hydroxylated α-cristobalite SiO2(101) (single silanols, 4.9 OH/nm²), C atom (in C7H9MgO3; bonded to 2 H and 2 C) of the adsorbed product of the step O-Mg(EtCp)* + O3 → O-Mg(EtCpO3)* (earlier: Mg(EtCp)2 binds at O-H and loses EtCp as EtCpH), coverage 0.61 per nm² by PBEsol ΔSCF on r2SCAN+rVV10 geometries (remark: its lab check passed, but had no case like this; the product may have lower forms) → C 1s core ionization energy (relative to the vacuum level of the surface with no adsorbate, calibrated using one experimental peak) 289.77 eV
dissociation of adsorbed Si3H8 into SiH3SiH2SiH2* and H* on Si-terminated WSi2(112) (tetragonal phase) bearing 4.8 CH3 per nm², 1.24 nm² cell by RPBE//rev-vdW-DF2 → reverse activation energy relative to the separately adsorbed products 0.50 eV, transition-state energy referenced to the vapor-phase reactant 1.64 eV, ΔETS relative to the clean surface (gas-phase reference for both) 0.94 eV
bixbyite In2O3 (space group No. 206), Ga_{In}-O_{i}, charge +1, spin 1/2, on the In site with 6 O at a mean 2.19 Å, about C1 symmetry, nucleus: O with 3 In at 2.11 to 2.26 Å and 1 Ga at 2.21 Å, 2.61 Å from the atom with the most spin by HSE06 → ¹⁷O Fermi contact term -1.68 MHz, axial component of the ¹⁷O hyperfine tensor, (A∥ − A_iso)/2 -4.23 MHz, CQ(¹⁷O) -1.99 MHz, quadrupolar asymmetry parameter ηQ 0.26, N↑ − N↓ in the atom's Voronoi cell 0.020 electrons, integrated p spin density inside the atomic PAW sphere 0.018 electrons
thermal ALD of iridium films on Ir(100) from Ir(CH2CHCH2)(CO)3, with O2 as the second reactant, doses: 10 Pa for 2 s then 100 Pa for 10 s, with 5 s purges by a mean-field microkinetic model on r2SCAN+rVV10//rev-vdW-DF2 (worse than guessing on published processes) (remark: this model missed its lab check; the precursor already loosens a ligand as it lands; the model has no sink for the precursor's carbon, so any that stays limits growth) → bottom of the ALD process temperature window, scan of 50–400 °C 175 °C
monoclinic ZrO2, Mg_{Zr}-V_{O}, charge -1, spin 1/2, on the O site with 3 Zr at a mean 2.09 Å, about C1 symmetry, nucleus: Zr with 6 O at 2.05 to 2.26 Å, 3.43 Å from the atom with the most spin by HSE06 (remark: hardly checked against measurements for such a metal; much of the isotropic part may be the PAW potential's error; the isotropic part is numerically unsure by about 3 MHz; the orbital term is left out, and may be large; the isotropic part lacks core polarization) → ⁹¹Zr principal hyperfine coupling constant of smallest magnitude -35.0 MHz, ⁹¹Zr hyperfine interaction tensor eigenvalue of second-largest magnitude -44.6 MHz, ⁹¹Zr principal hyperfine coupling constant of largest magnitude -75.5 MHz
F on N's site near the interface of Si3N4 on the polar faces of GaN, 1.2 Å into the GaN from interface 1, the Ga face, (0001), of GaN against Si3N4 by HSE06 (remark: one site in one model; this method missed its lab check) → trap energy ET − EV for the +2/0 transition, with respect to the GaN valence band 2.62 eV
In-Ga-Zn oxide (amorphous, 1:1:2 metal atomic ratio), Ga atom (neighbours O at 1.86, 1.93, 2.01 and 2.02 Å; H at 1.64 Å; nearest metal Zn at 3.11 Å; 1.64 Å from the defect) at interstitial H (charge -1; as H on metal; nearest metals Ga at 1.6 Å, In at 2.2 Å, Zn at 2.6 Å, Zn at 2.7 Å and Ga at 3.6 Å) by LAK ΔSCF on r2SCAN geometries (remark: not checked against measurements; a learned potential made the glass; usually not the lowest form at this charge; includes a lasting rearrangement of the glass; without the cell's charged background, about 0.2 eV higher per unit of positive charge) → Ga 2p BE shift vs. mean Ga BE of the defect-free film -0.18 eV
the reaction Ru(tmm)(CO)3* + O* → Ru(CO)3* + CH2C(CH2)CH2O* on Ru(10-11), tmm: trimethylenemethane by r2SCAN+rVV10//rev-vdW-DF2 (remark: this method puts whole depositions too far uphill; a ligand is bound by another atom than usual) → reaction energy relative to isolated adsorbed species, without coadsorbate interactions 0.49 eV
low-density a-InGaZnO4 (ρ = 5.24 g/cm³), Zn atom (with a share of the trapped electrons; neighbours O at 1.92 and 2.05 Å; H at 1.81 Å; nearest metal In at 2.54 Å; 1.25 Å from the defect) at an O vacancy with one H 2.5 Å away (charge -1; as H on metal; the missing O was bonded to 1 In and 2 Zn; the metals nearest to the vacant site are Zn at 1.2 Å, In at 1.9 Å, Zn at 2.8 Å, Ga at 3.1 Å and Ga at 3.4 Å) by r2SCAN ΔSCF (remark: not checked against measurements; a learned potential made the glass; metals trap two of the electrons, and in HSE06 such forms are almost never as stable as charge +1; without the cell's charged background, about 0.2 eV higher per unit of positive charge) → Zn 2p BE shift vs. mean Zn BE of the defect-free film 0.27 eV
Cu (space group Fm-3m), cleavage through a sheet of Te on Cu sites in the (100) plane, 3.92 Te per nm² or 1 per 4 primitive cells of the plane, neutral cell, cut between atomic planes 1.79 Å apart by PBEsol on rescaled r2SCAN geometries (remark: not checked against measurements) → change in work of separation per Te solute atom vs. the undoped crystal, without surface relaxation -1.67 eV, ideal cleavage strength (rigid separation, estimated at the opening where the r2SCAN stress peaks) 17.9 GPa, relative change in maximum cleavage stress with respect to the pristine crystal, estimated at the separation where the r²SCAN traction peaks -28.2 %
gaseous SiCl3(NMe2), name: trichloro(dimethylamino)silane by binary-encounter-Bethe (BEB) theory on Hartree-Fock orbitals with an ωB97M-V threshold (remark: this method missed its lab check) → maximum total electron-impact ionization cross section 18.7 Å²
WC (space group P-6m2), interstitial S, another low site, S takes a site of C and pushes that atom out, S next to 6 W and 9 C, host C displaced off the lattice sites, 0.05 Å from the nearest ideal C site by PBEsol on rescaled r2SCAN geometries (remark: not checked against measurements) → relative energy E_rel with respect to the site most favoured by r2SCAN (S with 6 W and 9 C neighbours, host C pushed off its lattice site, no zero-point correction) 0.19 eV
free-standing (-111) slab of monoclinic (P21/c) ZrO2 with 6 cation layers, bare, doped with 1 Mg for Zr and 1 O vacancy per 44 Å² cell, dopants in the second cation layer by r2SCAN on r2SCAN+rVV10 geometries (remark: the same calculation in r2SCAN+rVV10 missed its lab check; includes a move of the O vacancy to the surface) → segregation energy relative to the film centre, negative if favourable -0.659 eV per Mg
amorphous GaZnO_x (Ga/Zn = 1/1), Zn atom (bonded to 4 O; 2.70 Å from the defect) at interstitial H (charge +1; as a hydroxyl; nearest metals Zn at 2.2 Å, Zn at 2.5 Å, Ga at 2.7 Å, Zn at 2.7 Å and Ga at 2.8 Å) by r²SCAN (remark: not checked against measurements; a learned potential made the glass; includes a lasting rearrangement of the glass; without the cell's charged background, about 0.2 eV higher per unit of positive charge; with the core hole its sign may differ) → initial-state ΔBE(Zn 1s) vs. the Zn mean in the defect-free film 0.06 eV, Zn 1s binding energy shift without final-state effects, relative to the same atom in the absence of the defect 0.21 eV
the gas-phase dissociative ionization e⁻ + MgCp(iPr) → MgCp⁺ + iPr + 2 e⁻ by B2GP-PLYP-D3(BJ)//ωB97X-D3(BJ) (remark: not checked against measurements) → thermochemical threshold Eth(0 K) 8.74 eV
dissociation of adsorbed SiH2OCH(CH3)2 into adsorbed SiHOCH(CH3)2 and H on Si/Ti-terminated C54 TiSi2(131) (a < b < c setting) by RPBE//rev-vdW-DF2 (remark: not checked against measurements) → reaction energy relative to isolated adsorbed species, without coadsorbate interactions 0.11 eV
intermediate in the gas-phase ligand-exchange reaction WOF4 + Ga(CH3)3 → WO(CH3)F3 + Ga(CH3)2F, singlet, with both the old and the new bonds, off the path by ωB97X-D3(BJ) → distance between the Ga and F atoms that become bonded in the reaction 2.15 Å, Ga–F Mayer BO (bond made in the reaction) 0.20
bare β-Mo2N(001), ordered monolayer of the thiol C18H38S (R-SH → RS* + ½ H2, R = octadecyl), 5.54 molecules per nm², 1 per cell by rev-vdW-DF2 (remark: not checked against measurements; r2SCAN+rVV10's magnetism here may be an artefact; the uncoated surface has a lower, rebuilt form) → monolayer formation energy per molecule from the uncoated substrate and the vapor (negative values favorable) -3.39 eV, SAM formation energy per area vs the unfunctionalized surface and gas-phase precursor (favorable when negative) -18.8 eV/nm²
O_i defect in amorphous In-Ga-Zn oxide, cation ratio In:Ga:Zn = 4:1:1, at a site where it rests at charge 0 as a peroxide ion, with O bonded to In at 2.15 Å, In at 2.37 Å, and O bonded to In at 2.15 Å, In at 2.28 Å, In at 2.38 Å by HISS (remark: a learned potential made the glass; not checked against measurements, and a related check on crystals missed; a single hole may be bound too weakly; one site in one model; includes a lasting rearrangement of the glass) → Ec − ε(0/1-) 0.92 eV, Ec − ε(1-/2-) 1.55 eV, ε(0/1-) − Ev 2.17 eV, ε(1-/2-) − Ev 1.55 eV
RhH(PF3)4 adsorbed on Rh(111) precovered with 5.7 CO per nm², 1.57 nm² cell by RPBE//rev-vdW-DF2 (remark: the same calculation in rev-vdW-DF2 missed its lab check on clean surfaces; it binds differently on the clean surface) → ΔE_ads relative to the clean surface (positive = weaker adsorption) 0.79 eV
beta-Ga2O3 (space group No. 12), N_{O}-S_{O}, in its lowest form at each charge by DD-r2SCAN (remark: its two charges lie on unlike sites or axes; not checked against measurements) → ε(1+/1-) − Ev 3.65 eV, pressure coefficient of ε(+1/-1) − EV 5 meV/GPa, pressure coefficient of the depth of the (+1/-1) charge transition level below the conduction band edge 39 meV/GPa
antiferrodistortive SrTiO3, Ir_{Ti} defect, charge +2, spin 3/2, about C1 symmetry, nucleus: O with 2 Ti at 1.91 to 2.01 Å and 2 Sr at 2.70 to 2.72 Å, 4.31 Å from the atom with the most spin, mean of 6 alike by HSE06 (remark: some of the distortion may be the host's own) → ¹⁷O HFC principal value Aii (lowest in magnitude) 0.17 MHz, principal component of A(¹⁷O) with the second-largest magnitude 0.20 MHz, largest-magnitude principal value of the ¹⁷O hyperfine tensor -1.36 MHz, core contribution to the ¹⁷O Fermi contact term 0.35 MHz
substitutional Mn at the Ni site of the Σ5 (210)[001] symmetric tilt grain boundary in CsCl-type NiAl, substituting on the most open Ni site, one solute atom per 0.73 nm² by r²SCAN (remark: not checked against measurements) → impurity segregation energy with respect to a substitutional lattice site in bulk NiAl (negative if bound) -0.15 eV
wurtzite ZnO (space group No. 186), Au_{Zn} defect, net spin 1 μB at charge 0 and 0 μB at charge -1 by HSE06 → ε(0/1-) − Ev 1.55 eV, Ec − ε(0/1-) 0.99 eV [experimental value: ZnO (P63mc): defect level above the valence band = 450 meV (for Au, acceptor, approximate), defect level above the valence band = 450 meV, or 0.45 eV (for Au, acceptor, on Zn site)]
zinc-blende ZnSe (space group No. 216), V_{Se} defect, net spin 0 μB at charge +2 and 1 μB at charge +1 by HSE06 (remark: one charge is never the lowest (negative U); one vibration describes it poorly; such values missed their lab check) → Huang–Rhys factor S for relaxation in charge state +2 from the geometry of charge state +1 94, effective phonon energy at charge +2, +2/+1 configuration coordinate 11 meV, effective phonon energy at charge +1, +2/+1 configuration coordinate 11 meV, luminescence band width at 0 K for capture of a hole by the defect with charge +1 0.28 eV
In-Ga-Zn oxide (amorphous, 1:1:4 metal atomic ratio), O atom (neighbours Zn at 1.88 Å (which has 3 O), Zn at 1.99 Å (4 O), In at 2.22 Å (5 O), In at 2.39 Å (6 O); 2.98 Å from the defect) at an O vacancy (charge +2; the missing O was bonded to 1 Ga and 2 Zn; nearest metals Zn at 2.1 Å, Zn at 2.3 Å, Ga at 2.9 Å, Zn at 3.1 Å and Zn at 3.2 Å) by r²SCAN (remark: such values missed their lab check; a learned potential made the glass) → electric quadrupole coupling constant C_Q of the O-17 nucleus 1.70 MHz, ηQ 0.71
MoF5* + Si* → MoF4* + SiF* at the Si-terminated (112) facet of tetragonal MoSi2 with 16.9 Si per nm² already preadsorbed, 1.24 nm² cell by harmonic transition-state theory on optB88-vdW//rev-vdW-DF2 (remark: the same calculation in rev-vdW-DF2 missed its lab check on clean surfaces' barriers; the surface itself rearranges; the layer rearranges into a lower form than its reference; an adsorbed state may be short-lived; a ligand has nearly left the adsorbed molecule; the layer has a lower arrangement that the search missed; may be too fast, as any rise to the separated fragments isn't counted) → log10 of the site-normalized forward rate constant in s⁻¹ at unit coverages, 200 °C 6.1, log10 of the site-normalized forward rate constant in s⁻¹ at unit coverages, 300 °C 7.2, log10 of the site-normalized forward rate constant in s⁻¹ at unit coverages, 400 °C 8.0
antiparallel bilayer of GaSe-type InS on SnSe2 sliding from AbC AccA to AbC BaaB stacking, sites lettered from the bottom, anions in capitals, strained to a common lattice by r2SCAN+rVV10 (remark: not checked against measurements) → lattice parameter a 3.836 Å, biaxial lattice strain on SnSe2 0.53 %, biaxial strain of the GaSe-type InS layer -0.52 %, shift in the vacuum electrostatic potential step, Δ(V_above − V_below) -26.2 mV, switchable 2D polarization (half the absolute change in out-of-plane dipole moment per unit area) 0.116 pC/m, interlayer binding energy (in AbC AccA stacking) 15.29 meV/Å²
beta-Si3N4 (space group No. 176), Mg_{Si}-Ti_{Si}, charge -1, spin 1/2, about C1 symmetry, nucleus: N with 3 Si at 1.74 to 1.76 Å, 2.86 Å from the atom with the most spin by PBEsol on HSE06 geometries → isotropic ¹⁴N hfcc 3.72 MHz, ¹⁴N dipolar HFCC A_dip (A∥ = A_iso + 2A_dip) 4.91 MHz, ¹⁴N nuclear quadrupole coupling constant -1.37 MHz, N↑ − N↓ in the atom's Voronoi cell 0.093 electrons
fluorine-terminated rutile SnO2(110) at 9.3 F nm⁻², reaction Sn(C2H5)* + 3 F* → Sn vacancy + SnF3(C2H5)(g) at a top Sn atom (originally bonded to 5 O and 1 F), 1.29 nm² cell by rev-vdW-DF2//r2SCAN+rVV10 (remark: not checked against measurements; a state may be metastable; sensitive to the slab's thickness) → E_des(etch product) 4.62 eV
hafnon (HfSiO4), La_{Hf}-Si_{Hf}, charge -2, spin 1/2, about C1 symmetry, nucleus: Hf with 8 O at 2.00 to 2.36 Å, 3.94 Å from the atom with the most spin by PBEsol on HSE06 geometries (remark: the isotropic part lacks core polarization) → A_iso(¹⁷⁷Hf) -1.24 MHz, dipolar ¹⁷⁷Hf hyperfine coupling constant T (A∥ = a_iso + 2T) -0.12 MHz
amorphous In-Zn oxide (In:Zn = 1:2), O atom (bonded to 4 Zn at 1.92 to 1.98 Å), defect-free, quenched sample 3 by r²SCAN (remark: such values missed their lab check; a learned potential made the glass) → electric quadrupole coupling constant C_Q of the O-17 nucleus -3.37 MHz, ηQ 0.52